{"compound": "polar Pca2₁ HfO2 containing Sc on 6.25% of cation sites together with compensating O-site vacancies on 1.56% of O sites", "system": "(001) film at +2% biaxial strain, one quasi-random Hf30Sc2O63 cell, uniform polarization reversal through the tetragonal structure", "method": "r2SCAN", "remark": "not checked against measurements; the tetragonal structure is no minimum here, so the path may pass by others", "end-point energy difference of the switching path (final minus initial) at fixed dopant arrangement [meV per formula unit]": 6.4, "spontaneous polarization P_s (half the switched charge along c) [μC cm⁻²]": 41.1}
{"compound": "Ge4Se3S", "space_group": "P-1", "system": "Au at an interstitial site, an ordered alloy", "method": "r2SCAN+rVV10", "Bader charge on Au for defect charge state q = +1 [e]": -0.24}
{"compound": "SiCl4 adsorbed on Si-terminated CoSi2(111) precovered with 5.4 Co per nm²", "system": "1.12 nm² cell", "method": "rev-vdW-DF2", "remark": "this method missed its lab check on clean surfaces", "E_ad (negative = bound) [eV]": -1.03}
{"compound": "F/a-HfO2 at 6.7 F atoms nm⁻²", "system": "C atom (bonded to 3 H and N; one of 4 alike) of intact adsorbed SiMe2(NMe2)2, coverage 0.84 per nm²", "method": "r2SCAN+rVV10", "remark": "one small patch, and a learned potential made the glass; the surface is metastable, as it has a lower form", "shortest C–H bond length [Å]": 1.09, "largest bond length d(C–H) [Å]": 1.10, "C–N bond length [Å]": 1.50, "height above the topmost non-hydrogen atom of the adsorbate-free surface [Å]": 0.4}
{"compound": "ZrHfO4", "space_group": "Pc", "system": "defect pair of a Ta atom occupying a Hf lattice site and a Sc atom occupying a Hf lattice site, an ordered alloy, in its lowest form at each charge", "method": "HSE06", "remark": "not checked against measurements", "hydrostatic strain-induced shift in formation energy for charge state q = 0 at ΔV/V = -1.5% [meV]": -68, "hydrostatic strain-induced shift in formation energy for charge state q = 0 at ΔV/V = +1.5% [meV]": 58, "strain-induced shift in formation energy under -2% in-plane biaxial strain on (001), charge state q = 0 [meV]": -152, "strain-induced shift in formation energy under +2% in-plane biaxial strain on (001), charge state q = 0 [meV]": 68, "change in defect formation energy at -1% strain under uniaxial stress along [100], charge state 0 [meV]": -15, "change in defect formation energy at +1% strain under uniaxial stress along [100], charge state 0 [meV]": 7}
{"compound": "W54N36O10 (amorphous)", "system": "melt-quenched", "method": "r2SCAN on PBEsol geometries", "remark": "a learned potential made the glass", "rough fraction of the site-projected N(E_F) on W sites [%]": 90, "rough fraction of the site-projected N(E_F) on N sites [%]": 8, "rough fraction of the site-projected N(E_F) on O sites [%]": 2}
{"compound": "α-quartz SiO2(0001) with 9.7 geminal silanols per nm², after adding 2.8 HF per nm²", "system": "one impact of a neutral 50 eV Ar atom, incident along the normal, on a line that passes 1.49 Å from H 2.4 Å above the top and 1.65 Å from O 1.6 Å above the top, slab at 0 K", "method": "r2SCAN molecular dynamics", "remark": "one trajectory, not a mean", "maximum depth d_max of Ar below the topmost host atom (negative above it) [Å]": 1.60, "closest approach d_min of the incident particle to any H atom [Å]": 1.59, "closest approach d_min of the incident particle to any O atom [Å]": 1.47, "closest approach d_min of the incident particle to any Si atom [Å]": 2.60}
{"compound": "amorphous GaZnO_x (Ga/Zn = 5/1)", "system": "H atom (neighbours Ga at 1.71 Å (which has 4 O), Zn at 1.74 Å (3 O); nearest O at 2.61 and 2.64 Å) at an O vacancy holding one H (charge 0; as H on metal; the missing O was bonded to 2 Ga and 1 Zn; nearest metals Ga at 1.8 Å, Zn at 2.0 Å, Ga at 2.2 Å, Ga at 2.6 Å and Ga at 2.8 Å)", "method": "HSE06 on r2SCAN geometries", "remark": "not checked against measurements; a learned potential made the glass; it may ionize in a larger cell; this form is never the stable one in HSE06", "¹H isotropic hyperfine parameter a [MHz]": 101, "¹H HFCC (smallest-magnitude principal component) [MHz]": 96.0, "¹H HFCC (intermediate-magnitude principal component) [MHz]": 97.0, "¹H hyperfine coupling tensor principal component (largest in magnitude) [MHz]": 111}
{"compound": "single Ti adatom on a free-standing MoS2 (2H) monolayer at 2% biaxial compression", "method": "r2SCAN+rVV10", "remark": "the same atoms are lower as another defect; such values missed their lab check", "E(+/0) - E_VBM [eV]": 1.18, "E_CBM - E(+/0) [eV]": 0.84, "absolute (+1/0) transition level (vacuum level = 0) [eV]": -4.92, "E(0/-) - E_VBM [eV]": 2.08, "E_CBM - E(0/-) [eV]": -0.05, "absolute (0/-1) transition level (vacuum level = 0) [eV]": -4.02}
{"compound": "*CH3CH2I → *C2H5 + *I on Ru(0001) predosed with chlorine to 5.9 atoms nm⁻²", "system": "1.02 nm² cell", "method": "optB88-vdW//rev-vdW-DF2", "remark": "not checked against measurements", "energy change of the surface reaction, each species adsorbed on its own [eV]": -0.92}
{"compound": "amorphous mixed oxide of indium, gallium and zinc in the atomic proportions 1:3:6", "system": "Ga atom (bonded to 4 O; 2.39 Å from the defect) at interstitial H (charge -1; as a hydroxyl; nearest metals Zn at 2.2 Å, Zn at 2.4 Å, Ga at 2.4 Å, Zn at 2.7 Å and Zn at 2.8 Å)", "method": "LAK on r2SCAN geometries", "remark": "such values missed their lab check; a learned potential made the glass; metals trap two of the electrons, and in HSE06 such forms are almost never as stable as charge +1; includes a lasting rearrangement of the glass", "⁷¹Ga NMR quadrupolar coupling parameter C_Q [MHz]": 18.3}
{"compound": "reaction Al(N(CH3)2)3* → Al(N(CH3)2)2* + N(CH3)2* on Al/Sc-terminated Al3Sc(111) precovered with 3.4 N(CH3)2 per nm²", "system": "2.03 nm² cell", "method": "r2SCAN+rVV10//rev-vdW-DF2", "remark": "the same calculation in rev-vdW-DF2 missed its lab check on clean surfaces' barriers; the layer rearranges into a higher form than its reference, and a lower one may exist", "activation barrier relative to the adsorbed reactant [eV]": 0.60}
{"compound": "GaN", "system": "defect pair of a Sc atom occupying a Ga lattice site and a Be atom occupying a Ga lattice site, net spin 1 μB at charge 0 and 0 μB at charge -1", "method": "HSE06", "remark": "such energies were too low in their lab check", "E_em for electron capture at q = 0 (vertical, if radiative) [eV]": 1.62, "Franck-Condon photoionization energy for hole release from charge 0 [eV]": 1.59}
{"compound": "amorphous InGaZnO4", "system": "O atom (bonded to 1 In, 1 Ga and 2 Zn; 3.56 Å from the defect) at an O vacancy (charge +2; the missing O was bonded to 1 In, 1 Ga and 2 Zn; nearest metals Zn at 1.9 Å, Ga at 2.0 Å, Zn at 2.4 Å, In at 2.5 Å and Ga at 3.2 Å)", "method": "r2SCAN", "remark": "such values missed their lab check; a learned potential made the glass", "¹⁷O quadrupole coupling C_Q (eQV_zz/h) [MHz]": -1.95, "EFG tensor asymmetry": 0.53}
{"compound": "amorphous InZnO_x (In/Zn = 1/5)", "system": "O atom (bonded to 4 Zn; 2.67 Å from the defect) at interstitial H (charge -1; as H on metal; nearest metals Zn at 1.7 Å, Zn at 1.7 Å, Zn at 1.9 Å, Zn at 3.1 Å and Zn at 3.2 Å)", "method": "r2SCAN", "remark": "not checked against measurements; a learned potential made the glass; usually not the lowest form at this charge; without the cell's charged background, about 0.2 eV higher per unit of positive charge; with the core hole its sign may differ", "initial-state chemical shift of the O 1s binding energy from its mean in the defect-free film [eV]": 0.04, "change in the atom's initial-state O 1s binding energy on introducing the defect [eV]": 0.16}
{"compound": "the aqueous oxidation of the Si-Si bond of SiH2(SiH3)-SiH3 (a cluster model of silicon) by H2O2", "system": "no further explicit waters, etchant at 1 mol/L, one-step oxidation", "method": "PBE0-D3(BJ)/SMD//B3LYP-D4", "remark": "this method missed its lab check", "ΔG(separated reactants → reactant complex) at 25 °C [kJ/mol]": 24.6, "TS free energy vs. isolated reactants (2 new Si-O bonds, Si-Si and O-O cleaved) at 25 °C [kJ/mol]": 163.5, "ΔG(separated reactants → product complex) at 25 °C [kJ/mol]": -451.1}
{"compound": "SiGe (space group F-43m) doped with 3.7×10²⁰ cm⁻³ Mn occupying 1.56% of the Ge sublattice", "system": "ordered alloy, periodic array of neutral dopants, at the undoped r2SCAN lattice, no spin-orbit coupling", "method": "TASK on r2SCAN geometries", "remark": "not checked against measurements; its carriers are neither clearly free nor bound; the valence band edge is ill-defined", "energy shift on doping of the lowest component of the split valence band maximum in the majority-spin channel [eV]": -0.241, "spectral weight carried by the lowest level split from the top of the valence band, for majority spin [%]": 55, "dopant-induced shift ΔE of the second-lowest sublevel of the majority-spin valence-band edge [eV]": 0.490, "share of the valence-band-edge spectral weight in its second-lowest split component (majority spin) [%]": 43}
{"compound": "clean (100) surface of MgO", "system": "Si atom (in a molecule with no bond to the surface; bonded to N and 3 C; one of 2 alike) of intact adsorbed SiMe3(NHSiMe3), coverage 0.71 per nm²", "method": "r2SCAN on r2SCAN+rVV10 geometries", "ground-state Bader charge of Si [e]": 2.87, "Bader charge of Si with the core hole (hole charge included) [e]": 2.15, "core-hole-induced increase in the adsorbate's Bader electron count (overestimates CT)": 0.08}
{"compound": "Hf", "space_group": "P63/mmc", "system": "C at an interstitial site, under 1 bar each of CH4 and H2, if no compound forms", "method": "RPBE on rescaled r2SCAN geometries", "remark": "the same calculation in r2SCAN missed its lab check on heats of solution; beyond the dilute limit, so only a formal value", "log₁₀ solubility of C (C/host atomic ratio) at 100 °C": 16.2, "log₁₀ solubility of C (C/host atomic ratio) at 400 °C": 11.3, "log₁₀ solubility of C (C/host atomic ratio) at 800 °C": 9.3}
{"compound": "AlIr", "space_group": "Pm-3m", "system": "vacancy-mediated migration of Y, on Ir's site, paired with a vacancy of Ir", "method": "PBEsol on r2SCAN geometries", "remark": "the same calculation in r2SCAN missed its lab check; may not be converged with the cell's size; an upper bound", "extrinsic diffusion activation energy (fixed vacancy concentration) [eV]": 3.76}
{"compound": "SiO2 on strained Si0.75Ge0.25(001) lattice-matched in plane to Si", "system": "Si atom (bonded to 4 Si at 2.35 to 2.37 Å; 2.4 Å from the defect's centre; 2.0 Å into the Si0.75Ge0.25 from the interface) at a Si vacancy (charge -1; spin moment 1 μB; 3.4 Å into the Si0.75Ge0.25 from the interface) in a stack", "method": "r2SCAN ΔSCF on HSE06 geometries", "remark": "atoms' shifts narrowly missed their lab check; one small model of the interface; the alloy is an ordered stand-in; the mean of any spin-split line; atoms move off their sites; a bond of the stack has broken; the defect has rebonded away from its first site; the frozen core made Si's shifts 12% too large in test molecules", "Si 2p XPS chemical shift relative to the average binding energy inside defect-free Si0.75Ge0.25 [eV]": -0.65}
{"compound": "Al+P co-substituted Hf0.5Zr0.5O2 with the tetragonal P42/nmc structure (cation-site fractions: 6.25% Al, 6.25% P)", "system": "stress-free, one quasi-random Hf14Zr14Al2P2O64 cell", "method": "r2SCAN+rVV10", "remark": "this method missed its lab check; the tetragonal cell is distorted, and is tetragonal only on average", "mean strain-clamped static permittivity, electronic plus ionic": 28.3, "lowest principal static κ at fixed strain": 19.7, "intermediate principal value of the clamped static dielectric tensor": 30.0, "largest principal static relative permittivity ε^S": 35.2}
{"compound": "Ta2C", "space_group": "P-3m1", "system": "F at an interstitial site, most stable site, F next to 4 Ta", "method": "r2SCAN", "q_Bader(F) [e]": -0.85, "volume of the F atom's Bader basin [Å³]": 7.6}
{"compound": "aqueous-phase acidic hydrolysis of the silicon–nitrogen bond by H3O⁺ in silicon nitride modeled as the Si(NH2)3-NH2 cluster", "system": "no further explicit waters, etchant at 1 mol/L, associative path", "method": "ωB97M-V/SMD//B3LYP-D4", "remark": "this method missed its lab check; with so few waters the barrier may be far off; ωB97M-V's Si-N barriers are far below those from measured etch rates", "gas-phase electronic contribution to the activation free energy at 25 °C [kJ/mol]": 29.7, "continuum solvation component of the Gibbs free energy barrier at 25 °C [kJ/mol]": 25.5, "zero-point energy contribution to the Gibbs free energy of activation at 25 °C [kJ/mol]": -3.2, "thermal enthalpy term in the activation free energy at 25 °C [kJ/mol]": -5.8, "ΔG‡ − ΔH‡ at 25 °C (entropic term, −TΔS‡) [kJ/mol]": 16.0}
{"compound": "the aqueous oxidation of the Si-Si bond of SiF3-SiH(SiH3)2 (a cluster model of silicon) by HO2⁻", "system": "3 further explicit waters, etchant at 1 mol/L, multistep oxidation", "method": "r2SCAN-D4/SMD//B3LYP-D4", "remark": "this method missed its lab check; no saddle was found, so a constrained structure stands in for it", "Gibbs free energy of the first transition state (Si-O bond formation) relative to the separated reactants at 25 °C [kJ/mol]": 18.8}
{"compound": "reactant complex of the gas-phase protolysis Pt(CH3)2Cp(OH) + H2O → Pt(CH3)Cp(OH)2 + CH4", "system": "singlet", "method": "PBE0-D3(BJ)//ωB97X-D3(BJ)", "remark": "not checked against measurements", "H(298 K) − ΣH(free reactants, 298 K) [kJ/mol]": -45.5}
{"compound": "dangling bond on an In atom bonded to two P and one O, close to the interface of In-terminated InP(001) with Al2O3", "system": "0.4 Å into the InP from interface 2, the lower cation-terminated (001) face of InP against Al2O3, total charge 0, reaction: In• + NH3 → In-NH2 + H", "method": "r2SCAN+rVV10 + transition-state theory with a kT/h prefactor", "remark": "one path at one site in one model; the released atom ends up bonded, not free; not checked against measurements", "log10(k_reverse [s⁻¹]) at 125 °C, incl. ZPE": 4.3, "log10(k_reverse [s⁻¹]) at 400 °C, incl. ZPE": 8.1}
{"compound": "amorphous mixed oxide of indium, gallium and zinc in the atomic proportions 2:1:3", "system": "In atom (bonded to 6 O; 2.63 Å from the defect) at interstitial H (charge +1; as a hydroxyl; nearest metals In at 2.5 Å, Zn at 2.6 Å, In at 2.6 Å, Zn at 2.7 Å and Zn at 2.8 Å)", "method": "LAK on r2SCAN geometries", "remark": "such values missed their lab check, which had only other elements; a learned potential made the glass; the sign means little, as η is near 1", "¹¹⁵In quadrupole coupling C_Q (eQV_zz/h) [MHz]": -49}
{"compound": "bare anatase TiO2(101)", "system": "surface Ti atom (bonded to 5 O, and to O of the adsorbate; 0.7 Å below the adsorbate-free surface's top heavy atom) beside intact adsorbed H2O, coverage 0.86 per nm²", "method": "r2SCAN ΔSCF on r2SCAN+rVV10 geometries", "remark": "its calibration, in a metal, may not carry over; less sure for a transition metal in a compound", "E_B(Ti 2p3/2) (adsorbate-free surface E_vac = 0, calibrated to one experimental line) [eV]": 463.47}
{"compound": "an SnS-type monolayer of SnGeSeTe (Ge and Se above, Sn and Te below)", "system": "relaxed from a polar start", "method": "HSE06 on r2SCAN+rVV10 geometries", "remark": "not checked against measurements; another form is lower than the polar one", "valence band maximum relative to the vacuum above, at 0.80 of the way from Γ to X [eV]": -4.811, "CBM energy at the Y point referenced to the top-surface vacuum level [eV]": -3.653}
{"compound": "CdTe", "system": "defect pair of the Te vacancy and a P atom occupying a Te lattice site, in its lowest form at each charge", "method": "r2SCAN", "remark": "not checked against measurements", "relaxation volume in charge state +1 with the Fermi level at the valence band maximum [Å³]": 8.9, "Ω_rel for q = +1 with E_F at the conduction-band minimum [Å³]": 21.7, "lowest (most negative or least positive) strain derivative of the formation energy among defect orientations, (001) biaxial tension, charge state +1, Fermi level at the valence band maximum [meV/%]": -20, "maximum dE_f/dε over defect orientations for biaxial tensile strain in the (001) plane, q = +1, E_F at the VBM [meV/%]": -12, "dE_f/dε for uniaxial stress ∥ [110] (ε > 0 in tension, q = +1, E_F = E_VBM, min. over orientations) [meV/%]": -13, "max. dE_f/dε over orientations (uniaxial stress ∥ [110], tensile ε > 0, q = +1, E_F = E_VBM) [meV/%]": -6}
{"compound": "AlInP2", "space_group": "P-4m2", "system": "Fe atom occupying an Al lattice site", "method": "DD-RSH-CAM", "remark": "this method missed its lab check", "q_max (stable charge states) [e]": 0.00, "lowest thermodynamically stable charge state [e]": -1}